First-principles data

With HSE, we obtain for N_{i}-H_{i} in m-HfO2 (spin magnetic moments of 0 and 1 μB in charge states +2 and +1, respectively, metastable in charge state +1) (remark: one charge is never the lowest (negative U)) a configuration coordinate displacement ΔQ for the +2/+1 transition of 2.59 amu^½ Å and a largest atomic displacement between the +2 and +1 charge states of 0.18 Å.